Formula & Space group & System & Functional & Remark & Result \\
\hline
amorphous multicomponent oxide with In, Ga and Zn cations in a mole ratio of 10:1:1 & - & In atom (bonded to 5 O; 3.77 Å from the defect) at interstitial H (charge +1; as a hydroxyl; nearest metals In at 2.6 Å, Ga at 2.7 Å, In at 2.7 Å, In at 3.3 Å and In at 3.4 Å) & DFT (r2SCAN) & not checked against measurements; a learned potential made the glass; includes a lasting rearrangement of the glass; without the cell's charged background, about 0.2 eV higher per unit of positive charge; with the core hole its sign may differ & initial-state ΔBE(In 1s) vs. the In mean in the defect-free film -0.14 eV; defect-induced initial-state shift in the In 1s binding energy of the same atom -0.06 eV \\
a-InGaZnO4 (low density, 5.24 g/cc) & - & In atom (bonded to 5 O; 2.53 Å from the defect) at an O vacancy with one H 3.9 Å away (charge -1; as H on metal; the missing O was bonded to 2 In and 1 Ga; the metals nearest to the vacant site are In at 1.6 Å, In at 2.0 Å, In at 2.9 Å, In at 3.5 Å and Ga at 3.5 Å) & LAK on r²SCAN geometries & such values missed their lab check, which had only other elements; a learned potential made the glass; metals trap two of the electrons, and in HSE06 such forms are almost never as stable as charge +1 & ¹¹⁵In C_Q -148 MHz \\
phosphosilicate glass with one P to eight Si (modelled as Si32P4O74) & - & reaction P-O + HBr → P-Br + H-O of one molecule with one P-O bond, at one 1.56 Å bond picked as typical, with the attacked P bonded to 4 O, and the leaving O to 1 P and 1 Si at an angle of 127° to the bond & r²SCAN on r²SCAN+rVV10 geometries & barely checked against measurements; the glass is a bond-switching model; other bonds change too; probably about 0.2 eV too low, to judge by coupled cluster on molecules; the highest of 2 saddles; a higher saddle may lie on the way & transition-state energy relative to the gas-phase molecule and pristine glass 2.66 eV; activation energy Ea from the lowest-energy pre-reaction state at the bond 2.57 eV \\
balanced reaction W(CO)6(g) + 18 HCHO(g) ⟶ W(s) + 12 CO2(g) + 6 C2H6(g) & - & - & ωB97M-V with measured sublimation enthalpies & this method missed its lab check & ΔH_rxn(298 K) -24.73 eV \\
monoclinic HfO2 & P21/c & C on O's site next to a vacancy of O, on the O site with 4 Hf neighbours at a mean 2.20 Å and the O site with 3 Hf neighbours at a mean 2.08 Å, net spin 0 μB at charge +2 and 1 μB at charge +1, in a metastable form at charge +2 & HSE06 + one-dimensional multiphonon theory & one charge is never the lowest (negative U); a lower electronic state was found; the carrier changes its orbital on the way; one vibration describes it poorly; from an extrapolated curve; near or past the s-wave limit, so it only shows fast capture; such values missed their lab check badly, and real capture can be far faster & σn(T = 300 K) for direct multiphonon capture of an electron at a defect of charge +2 2.2e-13 cm²; σn(T = 150 K) for direct multiphonon capture of an electron at a defect of charge +2 4.7e-13 cm²; σn(T = 450 K) for direct multiphonon capture of an electron at a defect of charge +2 1.3e-13 cm²; nonradiative electron capture coefficient at 300 K, direct multiphonon emission, for a center initially in charge state +2 2e-06 cm³/s; Eσ for electron capture near 300 K, initial charge state q = +2 -0.03 eV \\
Ru(0001)-(2×2) with 0.25 ML of O in hcp sites & - & C atom (bonded to 2 H, C and Zn; C-C 1.52 Å, C-Zn 1.95 Å) of intact adsorbed ZnEt2, coverage 0.57 per nm² & RPBE ΔSCF on r²SCAN+rVV10 geometries & not checked against measurements; at best metastable, as a reacted form is lower & core-level C 1s binding-energy shift (relative to C bonded to 2 H, C and Zn in gaseous ZnEt2, after adding the adsorbate-free surface's work function) -1.13 eV \\
a-SiO2 with 4.1 surface OH sites per nm² & - & band of the antisymmetric C-H stretch of CH2 bonded to C and N (mixed with the antisymmetric C-H stretch of CH3 bonded to N; one mode per cell) at the reacting site after the step (O)2Hf(NEtMe)2* + H2O → (O)2Hf(NEtMe)(OH)* + HNEtMe (earlier: Hf(NEtMe)4 binds at O-H and loses NEtMe as HNEtMe, then the grafted group loses NEtMe as HNEtMe to another O-H), 1.5 nm² cell & DFT-PBEsol & not checked against measurements; one small patch, and a learned potential made the glass; the product may have lower forms; rough, from few k-points & total in-plane IR intensity per cell (both components added) 13 km/mol \\
Al8SbAs7 & F-43m & W on Al's site, an ordered alloy, on the 16e site with 3 As + 1 Sb neighbours at a mean 2.49 Å & hybrid DFT (HSE06) & - & nearest-neighbour W–As distance, charge state +1 2.47 angstrom; off-centre displacement of the W atom at charge +1 0.09 angstrom; nearest-neighbour W–As distance, charge state 0 2.49 angstrom; off-centre displacement of the W atom at charge 0 0.19 angstrom \\
Ir & Fm-3m, cubic & isolated 3.11 nm thick (111) slab, 14 atomic layers, with 7.8 F atoms/nm² adsorbed in an ordered layer on the top face, 300 K, current along [10-1], by projection on atomic spheres & DFT (r2SCAN) & - & ballistic conductance projected onto layer 6 from the top, normalized to the total 7.1 %; ballistic conductance projected onto layer 7 from the top, normalized to the total 6.8 %; ballistic conductance projected onto layer 8 from the top, normalized to the total 6.9 %; ballistic conductance projected onto layer 9 from the top, normalized to the total 7.1 %; ballistic conductance projected onto layer 10 from the top, normalized to the total 6.9 %; ballistic conductance projected onto layer 11 from the top, normalized to the total 6.7 % \\
amorphous InZnO_x (In/Zn = 2/1) & - & O atom (neighbours In at 2.03 Å (which has 4 O), In at 2.05 Å (4 O), In at 2.17 Å (6 O); 2.59 Å from the defect) at an O vacancy (charge +2; the missing O was bonded to 4 In; nearest metals In at 2.4 Å, In at 2.5 Å, In at 2.5 Å, In at 2.7 Å and Zn at 3.5 Å), 1 eV broadening, energy scale calibrated to ZnO's measured peak & r²SCAN with half a core hole & not checked against measurements; a learned potential made the glass & X-ray absorption cross-section σ at O K-edge peak 1 of 3 1.05 Mb; σ_peak (O K-edge, 2nd of 3 peaks) 0.66 Mb; O K-edge NEXAFS cross section at the 3rd of 3 maxima 0.45 Mb \\
the aqueous cleavage of the Ge-O bond of Ge(OH)3-OSiH3 (a cluster model of SiGe's oxide) by water & - & 1 further explicit water, in pure water, associative path & LC-ωPBE-D3(BJ)/SMD//B3LYP-D4 & this method missed its lab check & ΔG‡(25 °C, largest rise from reactants or any earlier minimum) 82.2 kJ mol⁻¹; log10 k (Eyring, per bond, k in s⁻¹, 25 °C, pure water) -1.6 \\
amorphous In-Ga-Zn oxide (In:Ga:Zn = 4:2:3) & - & O atom (bonded to 1 In, 1 Ga and 2 Zn; 3.41 Å from the defect) at interstitial H (charge +1; as a hydroxyl; nearest metals In at 2.6 Å, In at 2.7 Å, In at 2.8 Å, In at 2.9 Å and Ga at 3.1 Å) & DFT (r2SCAN) & such values missed their lab check; a learned potential made the glass & nuclear quadrupole coupling constant C_Q of ¹⁷O -1.76 MHz; quadrupolar asymmetry parameter ηQ 0.27 \\